| formula | system | theory | remark | log10 of the rate in s⁻¹ per unoccupied site for gas-phase reactant at 1 Torr crossing the barrier at 100 °C | log10 of the rate in s⁻¹ per unoccupied site for gas-phase reactant at 1 Torr crossing the barrier at 200 °C | log10 of the rate in s⁻¹ per unoccupied site for gas-phase reactant at 1 Torr crossing the barrier at 300 °C | log10 of the rate in s⁻¹ per unoccupied site for gas-phase reactant at 1 Torr crossing the barrier at 400 °C | log10 k$_{ads}$→TS (k in s⁻¹) at 100 °C | log10 k$_{ads}$→TS (k in s⁻¹) at 200 °C |
|---|---|---|---|---|---|---|---|---|---|
| H-terminated Si(100)-(2×1) with one H per dimer atom | reaction Si-H* + MoO2Cl2 → Si-MoO2Cl* + HCl (ligand exchange on a hydrogen-ended surface), 1.18 nm² supercell | transition-state theory on HSE06-D3(BJ)//r2SCAN+rVV10 with a ωB97M-V cluster correction | not checked against measurements | -10.8 | -8.3 | -6.6 | -5.4 | -6.3 | -2.2 |